First-principles data

Crystal; Symmetry; System; Method; Remark; Result
tetragonal Sr₂RuO₂S₂; I4/mmm; -; MACE-MPA-0 (machine-learned potential); -; formation energy from the elements -1.68 eV atom⁻¹
Bi₂Te₂Se; -; free-standing 2D crystal, both in-plane lattice constants changed by -0.8%; PBEsol+D3(BJ); -; conduction-band effective mass 0.09 m_0
cubic BeAl; Pm-3m; -; DFT (PBE); doubtful: it includes the strain energy of another functional's geometry; total-energy difference E − E_P-6m2 -27.99 meV per atom
monoclinic AgCrO₂; C2/m; -0.75% isotropic strain within the (010) plane; DFT-LDA; -; maximum site-projected spin moment 2.812 Bohr magnetons